Calculated properties

r2SCAN run on ZrBeB in P6_3/mmc finished: formation energy per atom = -0.63 eV atom⁻¹
r2SCAN, of the electrons alone, at long wavelengths run on Cs2SnP2 in Ibam finished: optical anisotropy Δn = 0.481, refractive index (RI) = 2.309
HSE06 run on ZnPt(CN)4 in I-4m2 finished: theoretical minimum direct energy gap = 3.79 eV
r2SCAN run on Ba2ZnSe3 in Pnma finished: phonon-screened binding energy E_b of the lowest-energy exciton = 0.0422 eV, phonon-screened radius of the lowest exciton = 15.0 Å, fraction of the lowest exciton's binding energy lost to lattice screening = 57 %, ħω_ph at 90% of cumulative ionic screening = 27 meV, E_b(direct exciton)/ħω(highest polar phonons) = 1.56
r2SCAN+D4 run on W2MoTe2Se4 in Amm2 finished: V/N = 25.1 Å³ per atom
at 0 K, r2SCAN run on Li2NbOF5 in Cm finished: largest linear electro-optic coefficient at constant strain = 5.02 pm/V, maximum ratio of clamped n³r to the dielectric constant in the field direction = 2.34 pm/V, clamped (n³r)_max = 21.5 pm/V
r2SCAN run on Nb12SnGe2Te in Fm-3 finished: density = 8.80 g/cm³, decomposition energy (negative if stable) = 44 meV per atom, atomization energy per atom = 5.94 eV atom⁻¹, N(E_F) = 1.07 per eV per atom
Boltzmann equation in r2SCAN, with Te's mass set to 88.9 run on Ca3Zn3Te2O12 in Ia-3d, temperature: 300, mass of: Te, mass: 88.9 finished: mean relative phonon linewidth at 300 K (BTE, r2SCAN, one element's mass changed) = 2.1 %, four-phonon scattering fraction for heat-carrying modes at 300 K from the Boltzmann transport equation with r2SCAN and an altered atomic mass for one element = 4 %
HSE06 run on MnSiP in Aea2 finished: theoretical energy band gap = 1.01 eV
r2SCAN run on Ti2NbO2N3 in C2/m finished: formation energy per atom = -2.10 eV atom⁻¹
r2SCAN+rVV10 with independent particles and HSE06's gap run on LiIn2PS2 in I-4m2 finished: ion-clamped dielectric constant within the independent-particle approximation (IPA) = 6.06, variation of the optical absorption onset with polarisation = 0.21 eV, theoretical maximum solar cell efficiency for a film 500 nm thick = 17.1 %, absorption coefficient at 589 nm = 0.00 per μm
r2SCAN run on AcSn4 in Cmmm finished: density = 7.92 g/cm³, decomposition energy (negative if stable) = 93 meV per atom, atomization energy per atom = 3.62 eV atom⁻¹, N(E_F) = 0.56 per eV per atom